Computed values

Mo3V3Si2 (#155), (10-10) facet, film thickness 3.9 Å
functional: HSE06
theoretical bandgap: 0.00 eV

AgLaSrS2Te (#63)
functional: HSE06
theoretical largest eigenvalue gap in the neighborhood of the Fermi level: 1.796 eV
theoretical energy gap between occupied and unoccupied states: 1.796 eV

SnMnSb2O8 (#65), (010) facet, film thickness 6.8 Å
functional: HSE06
remark: not the ground state; doubtful
electron affinity: 5.77 eV

VMg3O4 (#221), neutral vanadium on the magnesium site, 32-atom simulation cell
functional: r²SCAN
mean radial displacement of the defect's first coordination shell (positive outward): 0.040 Å
maximum host-atom displacement: 0.057 Å